Calculated properties

When nitrogen replacing carbon (site 1 of 6) in TiMoSiC<sub>3</sub> (P3m1, no. 156) (1 of 18 replaced) is calculated with PBEsol+DMFT, the maximum long-time d-shell magnetic moment in the paramagnetic phase is 0.128 μ_B and the largest instantaneous d-shell moment m<sub>inst</sub> is 1.747 μ_B. We ran PBEsol+DMFT on lithium replacing gallium in Fe<sub>6</sub>GaSi (iron gallium silicide) (P4/mmm, no. 123) (1 of 4 replaced) and found that its maximum long-time d-shell magnetic moment in the paramagnetic phase is 2.302 μ_B and its largest instantaneous d-shell moment m<sub>inst</sub> is 2.589 μ_B.